| compound | space group | case | functional | remark | surface formation energy [J/m^2] |
|---|---|---|---|---|---|
| AuCa$_2$O$_2$Br | R$\bar{3}$m, #166 | (11$\bar{2}$0) surface plane, 9.4 Å film | r2SCAN+D4 | - | 0.83 |
| GaIr$_3$Sc$_2$ | P$\bar{3}$m1, #164 | (10$\bar{1}$0) surface plane, 11.5 Å film | r2SCAN | - | 2.27 |
| SnZr$_2$Mg | I4/mmm, #139 | (100) surface plane, 8.6 Å film | LDA | doubtful: it includes the strain energy of another functional's geometry | 1.51 |
| Mn$_6$V$_5$Si | Cmmm, #65 | (010) surface plane, 12.0 Å film | PBEsol | doubtful | 3.54 |
| PtPdGe | I$\bar{4}$m2, #119 | (100) surface plane, 6.0 Å film | HSE06 | doubtful: it includes the strain energy of another functional's geometry | 1.15 |
| InZnNiPd | F$\bar{4}$3m, #216 | (110) surface plane, 10.9 Å film | HSE06 | doubtful: it includes the strain energy of another functional's geometry | 1.11 |
| MoPtNi2 | I-4m2 | (100) surface, 3.6 Å film | HSE06 | doubtful: it includes the strain energy of another functional's geometry | 2.61 |
| Pt$_8$Co | I4/mmm, #139 | (110) surface plane, 17.5 Å film | GAM | doubtful: it includes the strain energy of another functional's geometry | 1.61 |
| NaFeGe2O6 | C2/c | (110) surface, 13.1 Å film | HISS | not the ground state; doubtful: it includes the strain energy of another functional's geometry | 0.68 |
| Co2Cu5 | C2/m | (100) surface, 4.1 Å film | EAM (force field) | - | 1.81 |
| Cu$_3$Co$_2$Ti$_3$ | P$\bar{6}$2m, #189 | (10$\bar{1}$0) surface plane, 11.2 Å film | r2SCAN | - | 2.69 |
| BaPtGe3 | I4mm | (100) surface, 4.6 Å film | HSE06 | doubtful: it includes the strain energy of another functional's geometry | 0.78 |
| K2N2Cl | C2/m | (010) surface, 6.3 Å film | PET-MAD-S 1.6 (machine-learned potential) | - | 0.31 |
| Hf2PtSi2 | P4/mbm | (100) surface, 12.6 Å film | r2SCAN+SOC | doubtful: it includes the strain energy of another functional's geometry | 1.99 |
| CsGdTe4 | P4/nbm | (100) surface, 10.2 Å film | CHGNet 0.3.0+D3(BJ) (machine-learned potential) | - | 0.43 |
| Ga2Al3 | R-3m | (10-11) surface, 7.5 Å film | r2SCAN+SOC | doubtful: it includes the strain energy of another functional's geometry | 0.72 |
| LiNbO3-type MgTiO3 | R3c | (11-20) surface, 5.1 Å film | r2SCAN+D3(BJ) | - | 1.66 |
| SnGe$_4$Se$_2$Te$_3$ | R3m, #160 | (11$\bar{2}$0) surface plane, 4.1 Å film | MACE-MPA-0 (machine-learned potential) | - | 0.13 |
| Zn$_2$Cd$_3$Se$_2$Te$_3$ | Imm2, #44 | (100) surface plane, 6.5 Å film | HSE12s | doubtful: it includes the strain energy of another functional's geometry | 0.29 |
| Mo$_3$Ti$_4$ | C2/m, #12 | (100) surface plane, 9.5 Å film | r2SCAN+SOC | doubtful: it includes the strain energy of another functional's geometry | 2.64 |
| Al$_5$NP$_3$As | Imm2, #44 | (100) surface plane, 7.5 Å film | r2SCAN | - | 0.91 |
| Ni$_5$Si$_2$ | Cccm, #66 | (110) surface plane, 10.0 Å film | PET-OMat-S (machine-learned potential) | - | 1.78 |
| RuPu | Pm$\bar{3}$m, #221 | (110) surface plane, 9.4 Å film | r2SCAN | doubtful: it includes the strain energy of another functional's geometry | 1.22 |
| PdTiGe | P6$_3$mc, #186 | (11$\bar{2}$0) surface plane, 8.4 Å film | r2SCAN+rVV10 | doubtful: it includes the strain energy of another functional's geometry | 2.05 |
| ordered W$_{0.25}$Mo$_{0.75}$ | Fm$\bar{3}$m, #225 | (110) surface plane, 4.4 Å film | r2SCAN | - | 3.01 |
| In2AlNAs2 | P3m1 | (11-20) surface, 3.9 Å film | PET-MAD-S 1.6 (machine-learned potential) | - | 0.46 |
| Ga$_2$Zn$_5$La | Immm, #71 | (010) surface plane, 14.1 Å film | HSE06 | doubtful: it includes the strain energy of another functional's geometry | 0.99 |
| ordered Mg$_{0.5}$Cd$_{0.5}$S | Pna2$_1$, #33 | (010) surface plane, 8.1 Å film | PBEsol | - | 0.49 |
| TiKPSe$_5$ | C2/m, #12 | (001) surface plane, 13.1 Å film | HSE06 | - | 0.04 |
| Co$_2$CsP$_2$ | I4/mmm, #139 | (101) surface plane, 14.1 Å film | r2SCAN | - | 0.90 |
| SnCd$_2$Pb$_2$Se$_5$ | R$\bar{3}$m, #166 | (11$\bar{2}$0) surface plane, 6.3 Å film | HSE06 | doubtful: it includes the strain energy of another functional's geometry | 0.39 |
| Cu$_2$AsCl | P3m1, #156 | (11$\bar{2}$0) surface plane, 8.3 Å film | BLYP | doubtful: it includes the strain energy of another functional's geometry | -0.11 |